DFT results

unsaturated bond on a Ge atom bonded to three other Ge atoms, close to the interface of GeO₂ on Ge(001), model 2, d_int = 0.0 Å (in Ge, from interface #2) / HSE06 (remark: one site in one model; this method failed its lab check on Si and SiC) / thermodynamic charge-state transition energy (0/-1) from the top of the germanium valence band 0.02 eV